DFT results

| Formula | Symmetry | Functional | Remark | Result |
|---|---|---|---|---|
| NiV | Pm-3m | DFT-PBEsol | doubtful: the cell is unstable against strain in DFT | elastic constant C11 153.4 GPa; elastic constant C12 227.8 GPa; elastic constant C44 80.13 GPa |
| AlIrZr | P63/mmc | PET-OMat-S (machine-learned potential) | doubtful: the cell is unstable against strain in DFT | elastic constant C11 -197.1 GPa; elastic constant C12 580.2 GPa; elastic constant C13 92.31 GPa; elastic constant C33 263.5 GPa; elastic constant C44 15.42 GPa |
| Cl6Cs2InK | R-3 | DFT-PBEsol | doubtful: the cell is unstable against strain in DFT | elastic constant C11 20.93 GPa; elastic constant C12 20.87 GPa; elastic constant C13 13.76 GPa; elastic constant C33 23.09 GPa; elastic constant C44 -0.57 GPa |
| AsCdNU | R-3m | PET-OMat-S (machine-learned potential) | - | elastic constant C11 145.8 GPa; elastic constant C12 63.86 GPa; elastic constant C13 55.63 GPa; elastic constant C33 96.28 GPa; elastic constant C44 -131.7 GPa |
| SbTaY | P4/nmm | PET-MAD-S 1.6 (machine-learned potential) | - | elastic constant C11 113.0 GPa; elastic constant C12 137.2 GPa; elastic constant C13 52.18 GPa; elastic constant C33 179.3 GPa; elastic constant C44 48.72 GPa |
| PbSe4Zn3 | P-43m | DFT-PBEsol | - | elastic constant C11 65.40 GPa; elastic constant C12 46.23 GPa; elastic constant C44 -0.14 GPa; shear modulus (Hill average) 2.42 GPa; Young's modulus (Hill average) 7.14 GPa; Poisson's ratio (Hill average) 0.477 |
| NbNi3 | Pm-3n | DFT-PBEsol | doubtful: the cell is unstable against strain in DFT | elastic constant C11 402.7 GPa; elastic constant C12 138.1 GPa; elastic constant C44 -34.28 GPa |
| LaCuBN | P4/nmm | PET-OMAD-S (machine-learned potential) | - | elastic constant C11 47.89 GPa; elastic constant C12 247.3 GPa; elastic constant C13 87.42 GPa; elastic constant C33 238.0 GPa; elastic constant C44 21.07 GPa |
| AuSiTa2 | P4/mmm | PET-OMat-S (machine-learned potential) | doubtful: the cell is unstable against strain in DFT | elastic constant C11 236.2 GPa; elastic constant C12 170.2 GPa; elastic constant C13 151.0 GPa; elastic constant C33 248.2 GPa; elastic constant C44 78.95 GPa |
| AgCuIn2Ni2 | P3m1 | SevenNet-l3i5 (machine-learned potential) | - | elastic constant C11 158.7 GPa; elastic constant C12 105.1 GPa; elastic constant C13 87.84 GPa; elastic constant C33 126.1 GPa; elastic constant C44 17.47 GPa |
| Co5Fe4 | I4/mmm | MACE-MPA-0 (machine-learned potential) | - | elastic constant C11 275.1 GPa; elastic constant C12 42.91 GPa; elastic constant C13 127.5 GPa; elastic constant C33 184.7 GPa; elastic constant C44 105.5 GPa |
| InV3 | Pm-3n | DFT-HSE06 | doubtful: the cell is unstable against strain in DFT | elastic constant C11 -506.8 GPa; elastic constant C12 507.7 GPa; elastic constant C44 -65.34 GPa |
| In2N7Sc2Y3 | I4/mmm | DFT-PBEsol | doubtful: the cell is unstable against strain in DFT | elastic constant C11 342.4 GPa; elastic constant C12 80.53 GPa; elastic constant C13 105.6 GPa; elastic constant C33 333.4 GPa; elastic constant C44 -31.14 GPa |
| In4Pt3 | R-3m | DFT-PBEsol | doubtful: the cell is unstable against strain in DFT | elastic constant C11 165.2 GPa; elastic constant C12 134.2 GPa; elastic constant C13 97.88 GPa; elastic constant C33 190.4 GPa; elastic constant C44 21.06 GPa |
| ordered InZr0.5Ti0.5 | P4mm | PET-OMAD-S (machine-learned potential) | doubtful: the cell is unstable against strain in DFT | elastic constant C11 132.4 GPa; elastic constant C12 32.35 GPa; elastic constant C13 54.97 GPa; elastic constant C33 110.3 GPa; elastic constant C44 -335.9 GPa |
| AgGaZn2 | P4/mmm | PET-OMat-S (machine-learned potential) | doubtful: the cell is unstable against strain in DFT | elastic constant C11 92.33 GPa; elastic constant C12 54.91 GPa; elastic constant C13 54.28 GPa; elastic constant C33 107.4 GPa; elastic constant C44 -22.02 GPa |
| AuCuGaMg | F-43m | MACE-MPA-0 (machine-learned potential) | - | elastic constant C11 84.00 GPa; elastic constant C12 86.61 GPa; elastic constant C44 28.58 GPa |
| AgInSSe | R-3m | MACE-MPA-0 (machine-learned potential) | - | elastic constant C11 11.32 GPa; elastic constant C12 78.43 GPa; elastic constant C13 6.04 GPa; elastic constant C33 10.59 GPa; elastic constant C44 5.76 GPa |
| La3RuZn2 | P4/mmm | MACE-MPA-0 (machine-learned potential) | - | elastic constant C11 64.58 GPa; elastic constant C12 37.51 GPa; elastic constant C13 40.45 GPa; elastic constant C33 58.94 GPa; elastic constant C44 -26.80 GPa |
| Al2MgSe4 | I422 | PET-OMat-S+D3(BJ) (machine-learned potential) | - | elastic constant C11 -21.39 GPa; elastic constant C12 109.8 GPa; elastic constant C13 20.75 GPa; elastic constant C33 132.0 GPa; elastic constant C44 19.34 GPa |
| SbInS3 | R3c | MACE-MPA-0 (machine-learned potential) | - | elastic constant C11 45.77 GPa; elastic constant C12 34.91 GPa; elastic constant C13 14.14 GPa; elastic constant C33 42.00 GPa; elastic constant C44 4.44 GPa |
| Hg3S4Sn | P-43m | PET-MAD-S 1.6 (machine-learned potential) | - | elastic constant C11 58.42 GPa; elastic constant C12 49.77 GPa; elastic constant C44 -15.25 GPa |
| B7NP6 | I-4m2 | PET-OMat-S (machine-learned potential) | - | elastic constant C11 387.8 GPa; elastic constant C12 25.87 GPa; elastic constant C13 73.59 GPa; elastic constant C33 357.4 GPa; elastic constant C44 -810.8 GPa |
| GdOSbTa | P4/nmm | SevenNet-l3i5 (machine-learned potential) | - | elastic constant C11 134.4 GPa; elastic constant C12 135.5 GPa; elastic constant C13 76.40 GPa; elastic constant C33 73.29 GPa; elastic constant C44 41.68 GPa |
| copper(I) gallium oxide | C2/m | DFT-PBEsol | - | elastic constant C11 246.3 GPa; elastic constant C12 88.06 GPa; elastic constant C13 110.5 GPa; elastic constant C33 505.6 GPa; elastic constant C44 30.49 GPa |
| Ge2Nb3Sn | P3m1 | PET-OMat-S (machine-learned potential) | - | elastic constant C11 103.5 GPa; elastic constant C12 99.50 GPa; elastic constant C13 72.17 GPa; elastic constant C33 93.88 GPa; elastic constant C44 15.84 GPa |
| CaN4Sn2Sr | P4mm | PET-OMAD-S (machine-learned potential) | doubtful: the cell is unstable against strain in DFT | elastic constant C11 75.55 GPa; elastic constant C12 182.6 GPa; elastic constant C13 58.16 GPa; elastic constant C33 192.4 GPa; elastic constant C44 -101.4 GPa |
| Al3Au2Zn | P4/mmm | PET-OMAD-S (machine-learned potential) | - | elastic constant C11 94.68 GPa; elastic constant C12 103.5 GPa; elastic constant C13 83.61 GPa; elastic constant C33 241.2 GPa; elastic constant C44 27.47 GPa |
| AlZn3 | R-3m | MACE-MPA-0 (machine-learned potential) | - | elastic constant C11 67.90 GPa; elastic constant C12 59.85 GPa; elastic constant C13 57.24 GPa; elastic constant C33 100.1 GPa; elastic constant C44 21.01 GPa |
| WCuAl2 | P4/mmm | EAM (force field) | doubtful: it relaxed to a cell whose proportions differ from the given one's by over 8% | elastic constant C11 78.16 GPa; elastic constant C12 145.2 GPa; elastic constant C13 98.73 GPa; elastic constant C33 148.2 GPa; elastic constant C44 44.61 GPa |
| TiAl3-type Pt3Ta | - | EAM (force field) | - | elastic constant C11 223.9 GPa; elastic constant C12 232.3 GPa; elastic constant C13 174.7 GPa; elastic constant C33 172.6 GPa; elastic constant C44 41.00 GPa |
| Ag2LiRhH6 | P-3m1 | PET-OMat-S (machine-learned potential) | - | elastic constant C11 63.85 GPa; elastic constant C12 75.10 GPa; elastic constant C13 9.29 GPa; elastic constant C33 58.02 GPa; elastic constant C44 3.57 GPa; highest zone-centre vibration of the computed cell 1750 cm⁻¹ |